{"compound": "tetragonal GeO2", "system": "cadmium atom occupying a germanium lattice site, charge 0, spin 1, about D2h symmetry", "method": "HSE06 hybrid DFT", "net spin on all the Cd atoms [electrons]": 0.32, "net spin on all the Ge atoms [electrons]": -0.03, "net spin on all the O atoms [electrons]": 1.71}